Compound	Space group	Functional	States at the Fermi level [per eV per atom]
Ti2NbAl5	I4/mmm, no. 139	r²SCAN	0.61
Pd10Au11Sn3	P4mm, no. 99	r²SCAN	0.21
Y2ScAg3	P4/mmm	r²SCAN	0.60
Rb3LaF7	Cm	r²SCAN	0.23
NbAl	P4/mmm, no. 123	r²SCAN	0.51
Nb6Mo3Ru	P21/m, no. 11	r²SCAN	0.58
Sr2MgNi2	Immm, no. 71	r²SCAN	0.53
ZrPd2Pt5	I4/mmm, no. 139	r²SCAN	1.07
Mg8ZnAl2	Immm	r²SCAN	0.34
NdPtSi	I41md, no. 109	r²SCAN	0.66
Y4IrTe2S	P2/m, no. 10	r²SCAN+rVV10	0.57
Zr4PdAu	Cmmm, no. 65	r²SCAN	0.53
Pd2PtAu	R3m, no. 160	r²SCAN	1.12
MnRu3	Pmmn, no. 59	r²SCAN	0.78
Y2ScCu3Ga4	P-4m2, no. 115	r²SCAN	0.49
Pd12PtCu6	R-3	r²SCAN	1.17
AuInSn	F-43m, no. 216	r²SCAN	0.31
Mg2Pd3Zn4	C2/m, no. 12	r²SCAN	0.27
Cu5Ga	C2/m, no. 12	r²SCAN	0.29
Y4SnTe2S	Imma, no. 74	r²SCAN+rVV10	0.38
NiAgSn2	P-3m1, no. 164	r²SCAN	0.38
BaPtBi	P-6m2	r²SCAN+rVV10	0.65
CaYZn2Al2	P-3m1, no. 164	r²SCAN	0.40
YSn3	Cmcm, no. 63	r²SCAN	0.33
Ni6IrZn2	C2/m, no. 12	r²SCAN	0.88
Ca2IrCu2	C2/c, no. 15	r²SCAN	0.39
V4GeC2P	P-6m2	r²SCAN	0.67
BaRh3Pb6	Cmcm, no. 63	r²SCAN	0.42
CrTh2N3	Immm, no. 71	r²SCAN	0.12
HfZrAu6	Pmm2	r²SCAN	0.46
CaSc2Au4Al	R-3m	r²SCAN	0.37
Mg6Au5	Immm, no. 71	r²SCAN	0.30